Calculated properties

| Formula | Case | Method | Remark | Result |
|---|---|---|---|---|
| a regular Si-O bond near the interface of amorphous SiO2 on amorphous InGaZnO4 | 0.1 Å into the amorphous InGaZnO4 from interface 2, total charge 0, reaction: Si-O + HF → Si-F + H-O | HISS + transition-state theory with a kT/h prefactor | one path at one site in one model; may include a change elsewhere in the stack; not checked against measurements | log10 of the zero-point-corrected forward rate per second (at 125 °C) -4.9; log10 of the zero-point-corrected forward rate per second (at 400 °C) 2.6; log10 of the zero-point-corrected reverse rate per second (at 125 °C) -1.3; log10 of the zero-point-corrected reverse rate per second (at 400 °C) 4.7 |
| O-vacancy defect near the interface of an amorphous HfO<sub>2</sub> film on amorphous Al<sub>2</sub>O<sub>3</sub> | 5.5 Å into the amorphous HfO2 from interface 1, total charge +2, reaction: H in the O vacancy + H on a nearby anion → the vacancy + H2 | HSE06 + transition-state theory with a kT/h prefactor | one path at one site in one model; the reactants have a lower arrangement; not checked against measurements | log10 of the zero-point-corrected forward rate per second (at 125 °C) 10.9; log10 of the zero-point-corrected forward rate per second (at 400 °C) 12.0 |
| SiO<sub>2</sub>/Si<sub>0.75</sub>Ge<sub>0.25</sub>(110) strained to Si | Si dangling bond (backed by three Si, a centre of the Pb family) near the interface, 0.7 Å into the Si0.75Ge0.25 from interface 2, total charge +1, reaction: Si-H + H on an anion → bare Si + H2 | HSE06 + transition-state theory with a kT/h prefactor | one path at one site in one model; the H2 is bound to the site; an end point may not be fully relaxed; this method missed its lab check | log10 of the zero-point-corrected forward rate per second (at 125 °C) 7.9; log10 of the zero-point-corrected forward rate per second (at 400 °C) 10.2 |
| a regular Hf-O bond near the interface of amorphous HfO2 on amorphous In2O3 | 2.0 Å into the amorphous HfO2 from interface 1, total charge 0, reaction: Hf-O + H2 → Hf-H + H-O | HSE06 + transition-state theory with a kT/h prefactor | one path at one site in one model; an end point may not be fully relaxed; more than one step, with one saddle converged; not checked against measurements | log10 of the zero-point-corrected forward rate per second (at 125 °C) -2.2; log10 of the zero-point-corrected forward rate per second (at 400 °C) 4.2 |
| a regular O atom near the interface of amorphous SiO2 on β-Ga2O3(-201) | 1.2 Å into the β-Ga2O3 from interface 2, total charge +1, reaction: O-H → H on another O, sought towards the channel's middle | HSE06 + transition-state theory with a kT/h prefactor | one path at one site in one model; not checked against measurements | log10 of the zero-point-corrected forward rate per second (at 125 °C) 3.6; log10 of the zero-point-corrected forward rate per second (at 400 °C) 7.6; log10 of the zero-point-corrected reverse rate per second (at 125 °C) 0.2; log10 of the zero-point-corrected reverse rate per second (at 400 °C) 5.6 |
| Si(001)/SiO<sub>2</sub> interface, model 2 | Si dangling bond (backed by three Si, a centre of the Pb family) near the interface, 1.1 Å into the Si from interface 1, total charge 0, reaction: Si• + H2 → Si-H + H | HSE06 + transition-state theory with a kT/h prefactor | one path at one site in one model; the released atom ends up bonded, not free; this method missed its lab check | log10 of the zero-point-corrected forward rate per second (at 125 °C) 2.7; log10 of the zero-point-corrected forward rate per second (at 400 °C) 7.1 |
| •Si≡C3 defect near the Al<sub>2</sub>O<sub>3</sub>/4H-SiC(0001) interface | 0.8 Å into the 4H-SiC from interface 1, the Si face, (0001), of 4H-SiC against Al2O3, total charge 0, reaction: Si• + HF → Si-F + H | RPBE + transition-state theory with a kT/h prefactor | one path at one site in one model; a route with other bond changes is lower; not checked against measurements | log10 of the zero-point-corrected forward rate per second (at 125 °C) 4.8; log10 of the zero-point-corrected forward rate per second (at 400 °C) 8.3; log10 of the zero-point-corrected reverse rate per second (at 125 °C) 3.7; log10 of the zero-point-corrected reverse rate per second (at 400 °C) 7.7 |
| dangling bond on an As atom bonded to one Al, one Ga and one In, near the interface of Al<sub>2</sub>O<sub>3</sub> with As-terminated In<sub>0.5</sub>Ga<sub>0.5</sub>As(001) | 1.1 Å into the In0.5Ga0.5As from interface 1, the upper As-terminated (001) face of In0.5Ga0.5As against Al2O3, total charge 0, reaction: As• + H2 → As-H + H | r2SCAN + transition-state theory with a kT/h prefactor | one path at one site in one model; the released atom ends up bonded, not free; not checked against measurements | log10 of the zero-point-corrected forward rate per second (at 125 °C) 6.1; log10 of the zero-point-corrected forward rate per second (at 400 °C) 9.1; log10 of the zero-point-corrected reverse rate per second (at 125 °C) 1.9; log10 of the zero-point-corrected reverse rate per second (at 400 °C) 6.6 |
| O vacancy near the interface of SiO<sub>2</sub> on the (0001) and (000-1) faces of 4H-SiC | 3.5 Å into the amorphous SiO2 from interface 1, the Si face, (0001), of 4H-SiC against SiO2, total charge 0, reaction: Si-Si + H2 → Si-H + H-Si | r2SCAN+rVV10 + transition-state theory with a kT/h prefactor | one path at one site in one model; not checked against measurements | log10 of the zero-point-corrected forward rate per second (at 125 °C) -8.9; log10 of the zero-point-corrected forward rate per second (at 400 °C) 0.2; log10 of the zero-point-corrected reverse rate per second (at 125 °C) -23.1; log10 of the zero-point-corrected reverse rate per second (at 400 °C) -8.1 |
| O-vacancy defect near the interface of an amorphous Al<sub>2</sub>O<sub>3</sub> film on amorphous InGaZn<sub>4</sub>O<sub>7</sub> | 6.7 Å into the amorphous InGaZn4O7 from interface 2, total charge +1, reaction: H in the O vacancy → the vacancy + H on a nearby anion | HSE06 + transition-state theory with a kT/h prefactor | one path at one site in one model; not checked against measurements | log10 of the zero-point-corrected forward rate per second (at 125 °C) -4.5; log10 of the zero-point-corrected forward rate per second (at 400 °C) 2.8 |
| an N dangling bond (backed by two Si) near the interface of Si3N4 on the polar faces of GaN | 1.8 Å into the amorphous Si3N4 from interface 2, the N face, (000-1), of GaN against Si3N4, total charge +1, reaction: among the atoms of N-H + H on an anion, a step that breaks N-H, N-Si and N-H and forms N-H, N-Si and N-H | HSE06 + transition-state theory with a kT/h prefactor | one path at one site in one model; a more direct path may be much lower; more than one step, with one saddle converged; not checked against measurements | log10 of the zero-point-corrected forward rate per second (at 125 °C) -7.3; log10 of the zero-point-corrected forward rate per second (at 400 °C) 1.2; log10 of the zero-point-corrected reverse rate per second (at 125 °C) -19.2; log10 of the zero-point-corrected reverse rate per second (at 400 °C) -5.8 |
| regular Si-O bond near the interface of orthorhombic Hf0.5Zr0.5O2(100) on amorphous SiO2 | 0.6 Å into the amorphous SiO2 from interface 1, total charge 0, reaction: Si-O + H2 → Si-H + H-O | HISS + transition-state theory with a kT/h prefactor | one path at one site in one model; may include a change elsewhere in the stack; not checked against measurements | log10 of the zero-point-corrected forward rate per second (at 125 °C) -24.5; log10 of the zero-point-corrected forward rate per second (at 400 °C) -9.0; log10 of the zero-point-corrected reverse rate per second (at 125 °C) 5.4; log10 of the zero-point-corrected reverse rate per second (at 400 °C) 8.7 |
| a Ge dangling bond (backed by three Ge) near the interface of GeO2 on Ge(001) | 1.5 Å into the Ge from interface 2, total charge 0, reaction: Ge• + HF → Ge-F + H | HSE06 + transition-state theory with a kT/h prefactor | one path at one site in one model; the released atom ends up bonded, not free; more than one step, with one saddle converged; the reactants have a lower arrangement; not checked against measurements | log10 of the zero-point-corrected forward rate per second (at 125 °C) -1.8; log10 of the zero-point-corrected forward rate per second (at 400 °C) 4.4 |
| O-vacancy defect near the interface of an amorphous Al<sub>2</sub>O<sub>3</sub> film on amorphous In<sub>3</sub>GaZn<sub>2</sub>O<sub>8</sub> | 0.4 Å into the amorphous Al2O3 from interface 1, total charge +2, reaction: H in the O vacancy + H on a nearby anion → the vacancy + H2 | HSE06 + transition-state theory with a kT/h prefactor | one path at one site in one model; may include a change elsewhere in the stack; not checked against measurements | log10 of the zero-point-corrected forward rate per second (at 125 °C) 0.3; log10 of the zero-point-corrected forward rate per second (at 400 °C) 5.7; log10 of the zero-point-corrected reverse rate per second (at 125 °C) -2.6; log10 of the zero-point-corrected reverse rate per second (at 400 °C) 4.0 |
| intact Hf–O bond near the amorphous HfO<sub>2</sub>/amorphous SiO<sub>2</sub> interface | 2.1 Å into the amorphous HfO2 from interface 1, total charge 0, reaction: among the atoms of Hf-O + NH3, a step that breaks Hf-O, Hf-O, Hf-O, Hf-O, Hf-O, Hf-O, Hf-O and N-H and forms Hf-O, Hf-N, Hf-O and O-H | HISS + transition-state theory with a kT/h prefactor | one path at one site in one model; a more direct path may be much lower; an end point may not be fully relaxed; more than one step, with one saddle converged; not checked against measurements | log10 of the zero-point-corrected forward rate per second (at 125 °C) -20.0; log10 of the zero-point-corrected forward rate per second (at 400 °C) -6.3 |
| oxygen vacancy near the interface of a HfO<sub>2</sub>/SiO<sub>2</sub> bilayer on (001)-oriented Si<sub>0.75</sub>Ge<sub>0.25</sub> strained to the lattice parameter of Si | 0.7 Å into the amorphous SiO2 from interface 1, the upper (001) face of Si0.75Ge0.25 against SiO2, total charge 0, reaction: Si-Si + H2 → Si-H + H-Si | r2SCAN + transition-state theory with a kT/h prefactor | one path at one site in one model; the reactants have a lower arrangement; not checked against measurements | log10 of the zero-point-corrected forward rate per second (at 125 °C) -0.5; log10 of the zero-point-corrected forward rate per second (at 400 °C) 5.2 |